First-principles data

Ti3MoPt (space group Cmcm), (010) surface, 7.9 Å film
functional: PET-MAD-S 1.6 (machine-learned potential)
surface energy: 2.21 J/m²

(010)-oriented Al₄Cu₃Ag₂Ti surface (space group Cm), 6.2 Å thick film
functional: hybrid DFT (HSE06)
remark: doubtful: it includes the strain energy of another functional's geometry
surface energy: 1.08 J/m²

(110)-oriented InAgAuCa surface (space group F4̄3m), 7.3 Å thick film
functional: PET-OMAD-S (machine-learned potential)
surface energy: 0.67 J/m²

(110)-oriented B19 PtMo surface, 8.1 Å thick film
functional: DFT (PBEsol)
surface energy: 3.07 J/m²

(001)-oriented aragonite calcium carbonate surface, 11.9 Å thick film
functional: MS-PBEl
remark: doubtful: it includes the strain energy of another functional's geometry
surface energy: 0.58 J/m²
experimental value: CaCO3 (R-3c): surface energy = 0.23 J/m² (single crystal, 298 K)

(110)-oriented PdIrSi₂ surface (space group Pmc2₁), 9.0 Å thick film
functional: DFT (PBEsol)
surface energy: 1.72 J/m²

GdCu (space group Pm-3m), (110) surface, 12.2 Å film
functional: DFT (r2SCAN)
surface energy: 1.06 J/m²

Ir (space group R-3m), (11-20) surface, 10.8 Å film
functional: PET-OMat-S (machine-learned potential)
surface energy: 2.71 J/m²

(110)-oriented SnAgYTe₃ surface (space group P2₁/m), 7.6 Å thick film
functional: vdW-DF2
remark: doubtful: it includes the strain energy of another functional's geometry
surface energy: 0.27 J/m²

(110)-oriented ZnCrTi₂ surface (space group P4/mmm), 6.5 Å thick film
functional: r2SCAN+rVV10
surface energy: 2.54 J/m²

(110)-oriented ZnFeTi₄ surface (space group P4/mmm), 4.2 Å thick film
functional: DFT-LDA
remark: doubtful: it includes the strain energy of another functional's geometry
surface energy: 2.38 J/m²

In2BiTe (space group Cmcm), (001) surface, 15.3 Å film
functional: hybrid DFT (HSE06)
remark: doubtful: it includes the strain energy of another functional's geometry
surface energy: 0.18 J/m²